{"compound": "Hf2N2Te", "space_group": "I4/mmm", "method": "HSE06", "theoretical least direct gap [eV]": 1.82}